Simulation summary

## Hf4Sb2Te3S8 (space group P3, trigonal)
r²SCAN+rVV10 results
shear modulus: 12 GPa
Young's modulus: 29 GPa

## MoBe2 (space group Fd-3m, cubic)
r2SCAN results
shear modulus: 171 GPa
Young's modulus: 403 GPa

## BeV2O6 (space group P43212, tetragonal)
r²SCAN+U results
shear modulus: 17 GPa
Young's modulus: 19 GPa

## LaEu2 (space group R-3m)
r²SCAN+rVV10 results
shear modulus: 13 GPa
Young's modulus: 30 GPa